{"compound": "MgTa2S4", "space_group": "Imm2, No. 44", "system": "phosphorus atom occupying a sulfur lattice site (P_{S}) (4-fold site), 1 in every 20 substituted", "method": "r²SCAN", "lattice parameter a [angstrom]": 3.356, "b lattice parameter [angstrom]": 13.35, "c-axis length [angstrom]": 5.759, "average nearest-neighbor distance at the 4-coordinate dopant site [angstrom]": 2.490, "change in average atomic volume [%]": 0.531}
{"compound": "InGeTe3", "space_group": "P2_1/m, No. 11", "system": "(010) facet, 10.6 Å thick", "method": "SOGGA", "remark": "doubtful: it includes the strain energy of another functional's geometry", "surface energy [J/m2]": 0.37}
{"compound": "15R-ZnS", "space_group": "R3m, No. 160", "system": "silver atom occupying a zinc lattice site (Ag_{Zn}) (site 4 of 5), 1 in every 15 substituted", "method": "r2SCAN+rVV10", "substitution energy [eV]": 2.66}
{"compound": "V11Co", "space_group": "Immm, No. 71", "system": "(001) facet, 12.3 Å thick", "method": "HSE", "density of electronic states g(E) within roughly 0.2 eV on either side of the Fermi level [states/eV per atom]": 0.804}
{"compound": "Ti3Co2Cu", "system": "(110)-oriented film, t ≈ 8 Å, outermost Co atoms replaced with Ir", "method": "GGA-PBEsol", "net spin moment [Bohr magnetons per atom]": 0.04}
{"compound": "Hf5Ru4Zn", "space_group": "P4/mmm, No. 123", "method": "HSEsol", "density of electronic states g(E) within roughly 0.2 eV on either side of the Fermi level [states/eV per atom]": 0.123}
{"compound": "Ag2HfCl6", "space_group": "P-31m", "system": "sheet, 2 layers", "method": "HSE06+D3", "calculated min. direct gap [eV]": 4.218}
{"compound": "In2Al2BAs5", "space_group": "R3m, No. 160", "system": "(11-20) facet, 4.0 Å thick", "method": "TM", "ionization potential (IP) [eV]": 5.27}
{"compound": "Ni2AuAgSn4", "space_group": "C2/m, No. 12", "system": "(010) facet, 10.2 Å thick", "method": "r2SCAN+rVV10", "surface energy [J/m2]": 1.24}
{"compound": "YbIn3", "space_group": "Pm-3m", "method": "r²SCAN", "remark": "doubtful", "density of electronic states g(E) within roughly 0.2 eV on either side of the Fermi level [states/eV per atom]": 0.504, "⟨v_F⟩ [10⁵ m/s]": 6.530}
{"compound": "Sc6AlN7", "space_group": "C2/m, No. 12", "system": "(100) facet, 9.8 Å thick", "method": "r²SCAN", "surface energy [J/m2]": 1.97}
{"compound": "cubic BaZrO3", "space_group": "Pm-3m", "system": "Si substituting for O, 4.17% Si", "method": "HSE", "calculated largest gap near E_F [eV]": 1.702, "calculated energy of the lowest unoccupied state relative to the highest occupied state [eV]": 1.528, "total magnetization of the cell [Bohr magnetons]": 2, "largest local magnetic moment (spin contribution) [Bohr magnetons]": 0.733, "experiment": "undoped BaZrO3 (cubic perovskite, Pm-3m): band gap 5.3 eV"}
{"compound": "NiCo2Se4", "space_group": "I4_1/amd, No. 141", "system": "phosphorus atom occupying a selenium lattice site (P_{Se}), 1 in every 16 substituted", "method": "PET-MAD-S 1.6 (machine-learned potential)", "substitution energy [eV]": 0.39}
{"compound": "WTiSi2", "space_group": "Pmn2_1, No. 31", "method": "r²SCAN", "density of electronic states g(E) within roughly 0.2 eV on either side of the Fermi level [states/eV per atom]": 0.408}
{"compound": "BaTiNiAs2", "space_group": "I-4m2, No. 119", "system": "(100) facet, 10.0 Å thick", "method": "GGA-PBEsol", "remark": "doubtful", "work function Φ [eV]": 3.82}
{"compound": "KAgC2", "space_group": "P4_2/mmc, No. 131", "method": "HSE", "volume per atom [Å^3/atom]": 26.3}
{"compound": "Ti5Te4", "space_group": "I4/m, No. 87", "system": "(110) facet, 7.1 Å thick", "method": "GGA-PBEsol", "work function Φ [eV]": 3.79}
{"compound": "orthorhombic CaPbO3", "system": "(100) facet, 5.9 Å thick", "method": "HISS", "E_vac − E_CBM [eV]": 4.25}
{"compound": "Ga6N2PAs3", "space_group": "P1", "method": "GGA-PBEsol", "density of electronic states g(E) within roughly 0.4 eV on either side of the Fermi level [states/eV per atom]": 0.078}
{"compound": "VCo3Si5", "space_group": "I-4m2, No. 119", "system": "nickel atom occupying a cobalt lattice site (Ni_{Co}) (next to 8 Si), 1 in every 12 substituted", "method": "GGA-PBEsol", "substitution energy [eV]": -0.06}
{"compound": "RbMoPO5Cl", "space_group": "P4/nmm", "method": "HSE", "net spin moment [Bohr magnetons per atom]": 0.11}
{"compound": "Ba3Ru2O7", "space_group": "I4/mmm, No. 139", "system": "neutral vacant ruthenium site (Va_{Ru}), 24 atoms per supercell", "method": "r²SCAN", "average outward breathing displacement of the defect's nearest neighbours [angstrom]": 0.203, "largest atomic shift in the host crystal [angstrom]": 0.364}
{"compound": "Pd8ON15", "space_group": "R-3", "system": "close pair", "method": "r2SCAN+rVV10", "remark": "doubtful", "pairwise interaction energy ΔE_int (positive = repulsive) [eV]": -0.102}
{"compound": "CuAl4", "space_group": "R-3m, No. 166", "system": "(10-11) facet, 4.9 Å thick", "method": "HISS", "remark": "doubtful", "density of electronic states g(E) within roughly 0.2 eV on either side of the Fermi level [states/eV per atom]": 0.232}